DFT results

compound; space group; case; functional; remark; result; experiment
Sn3Ge11Si2; P3m1; neutral Sn vacancy (site 2 of 3), 48-atom cell; LDA; doubtful; "total spin moment per cell 0.498 μB; maximum site-projected spin moment 0.049 μB"; -
ZrZnInAl; Pmmm; Li substituting for Zn, 1 in 8; r2SCAN; -; "lattice constant a 4.139 angstrom; lattice constant b 4.170 angstrom; length of lattice vector c 4.262 angstrom; ⟨d⟩ from the doped site to its 12 NNs 2.957 angstrom; relative change in mean atomic volume 0.308 %"; -
Ca2SnS4; Ama2; neutral S vacancy (site 3 of 3), 28-atom cell; HSE06; -; "computed widest band gap in the vicinity of the Fermi level 2.955 eV; computed occupied-unoccupied gap 2.955 eV"; undoped Ca2SnS4 (orthorhombic): band gap 2.32 eV
FeIr2Zn; P4/mmm; Pt substituting for Ir, 1 in 16; PBEsol; -; "DOS near EF (about ±0.4 eV) 0.880 states/eV per atom; total spin moment per cell 0.000 μB; maximum site-projected spin moment 2.343 μB"; -
SrCa2Pd2; P4/mbm, #127; -; MACE-MPA-0 (machine-learned potential); -; wavenumber of the lowest-lying optical phonon at the Brillouin zone centre (negative if imaginary) 50.32 cm⁻¹; -
RuAl8; -; film, in (100) orientation,, ~13 Å thick ({110} of the parent cubic lattice), outermost Al replaced by Co; HISS; -; net magnetization 0.5 μB per atom; -
Ti6PtGe2; P-62m, #189; -; HSE06; -; DOS near EF (about ±0.4 eV) 0.668 states/eV per atom; -
Ba2CN2I2; C2/m, #12; (010) surface, film thickness 9.5 Å; r2SCAN; -; computed bandgap 3.5 eV; -
Cs3IrH6; Fm-3m; -; HSE06; -; "lattice constant a 9.120 angstrom; D_calc 5.227 g/cm^3; mean nearest-neighbour (NN) spacing 2.120 angstrom; closest atom–atom distance 1.680 angstrom"; -
MgAg2SiSSe3; Cm; (010) surface, 4.1 Å film; HSE06; -; surface energy γ 0.3 J m⁻²; -
Ca2Hf3O8; C2/m, #12; (110) surface, film thickness 5.5 Å; PBEsol; doubtful: two programs disagree under PBEsol; computed minimum direct band gap 3.671 eV; -
CaSn4O9; C2, #5; -; HSE06; -; mean Sn–neighbor distance (4 nearest neighbors) 1.990 angstrom; -
Pd3Tl2Se2; R-3m, #166; neutral vacancy on the Pd sublattice, simulation box of 28 atoms; r2SCAN; -; maximum atomic displacement in the host lattice 0.257 angstrom; -
Fr2SiCl6; Fm-3m, #225; neutral vacancy on the Cl sublattice, simulation box of 36 atoms; r2SCAN+D3(BJ)-ATM; -; "total spin moment per cell 1 μB; maximum site-projected spin moment 0.293 μB"; -
TaW2S6; Cm, #8; -; HSE06+D3(BJ); doubtful: it includes the strain energy of another functional's geometry; E_f -1.1 eV/atom; -
Ru3Ga2Al; Cmmm, #65; (010) surface, film thickness 12.7 Å; r2SCAN; -; "mean nearest-neighbour (NN) spacing 2.569 angstrom; geometric slab thickness excluding atomic radii 10.62 angstrom; closest atom–atom distance 2.551 angstrom"; -